Compound & Symmetry & observed & Functional & Formation energy [eV/atom] \\
\hline
monoclinic Sc$_{5}$Sn$_{2}$ & C2/c & - & r2SCAN meta-GGA & -0.46 \\
cubic YPb$_{3}$ & Pm$\bar{3}$m & formation enthalpy -112.1 kJ/mol (direct isoperibol calorimetry) & r2SCAN meta-GGA & -0.37 \\
orthorhombic Hf$_{2}$NbC$_{3}$ & Immm & - & r2SCAN meta-GGA & -0.95 \\
cubic Ba$_{2}$NbMoO$_{6}$ & Fm$\bar{3}$m & - & r2SCAN+U & -3.04 \\
Ti2IrPd2PtAl2 & P-4m2 & - & r2SCAN meta-GGA & -0.92 \\
orthorhombic CsNa$_{2}$P & Pmmn & - & r2SCAN+rVV10 & -0.42 \\
tetragonal CaThV$_{2}$O$_{8}$ & I$\bar{4}$m2 & - & r2SCAN meta-GGA & -3.23 \\
rhombohedral Li$_{3}$Rh$_{2}$Ga$_{3}$ & R3m & - & r2SCAN meta-GGA & -0.57 \\
orthorhombic CaBiVO$_{5}$ & Pbca & - & r2SCAN meta-GGA & -2.52 \\
tetragonal LaCoIn$_{2}$Bi & P4/mmm & - & r2SCAN+rVV10 & -0.38 \\
orthorhombic Y$_{4}$PdC$_{2}$ & Cmcm & - & r2SCAN meta-GGA & -0.49 \\
GaCrS3 & C2/c & - & r2SCAN meta-GGA & -0.91 \\
Ag3SeF8 & C222 & - & r2SCAN meta-GGA & -1.36 \\
Y2Rh3PtIn2 & P3m1 & - & r2SCAN meta-GGA & -0.78 \\
SrCa6Mg & Amm2 & - & r2SCAN meta-GGA & 0.02 \\
triclinic BiW$_{2}$O$_{2}$Cl$_{8}$ & P$\bar{1}$ & - & r2SCAN+U+rVV10 & -1.29 \\
Sc3Ru2Ga4 & C2/m & - & r2SCAN meta-GGA & -0.65 \\
hexagonal Ba$_{2}$In$_{6}$Ga$_{3}$ & P$\bar{6}$2m & - & r2SCAN meta-GGA & -0.40 \\
K2SrNpSe4 & P2/m & - & r2SCAN+rVV10 & -1.81 \\
orthorhombic BaTm$_{2}$CuO$_{5}$ & Pnma & - & r2SCAN meta-GGA & -3.07 \\
monoclinic RbLiNpBr$_{5}$ & C2/c & - & r2SCAN+rVV10 & -1.86 \\
tetragonal Ca$_{2}$Y$_{4}$Sb$_{3}$N$_{2}$ & I4/mmm & - & r2SCAN+rVV10 & -1.45 \\
hexagonal Y$_{3}$IrAl$_{3}$GeSi & P$\bar{6}$ & - & r2SCAN meta-GGA & -0.96 \\
orthorhombic SrZn$_{3}$ & Cmcm & - & r2SCAN meta-GGA & -0.23 \\
trigonal NiScS$_{2}$ & P3m1 & - & r2SCAN meta-GGA & -1.43 \\
orthorhombic AuGeSe & Pca2$_{1}$ & - & r2SCAN meta-GGA & -0.12 \\
monoclinic MgCo$_{2}$V$_{2}$O$_{8}$ & C2/m & - & r2SCAN+U & -2.19 \\
C5H5CuN6O & P21/c & - & r2SCAN+rVV10 & -0.02 \\
C9H9ClCuN5 & P-1 & - & r2SCAN+rVV10 & 0.00 \\
monoclinic C$_{6}$H$_{8}$CdN$_{10}$O$_{4}$ & C2/c & - & r2SCAN+rVV10 & -0.29 \\
monoclinic Ca$_{2}$RhPuO$_{6}$ & P2$_{1}$/c & - & r2SCAN+U & -2.69 \\
monoclinic Ba$_{2}$SrNbO$_{6}$ & P2$_{1}$/c & - & r2SCAN meta-GGA & -2.91 \\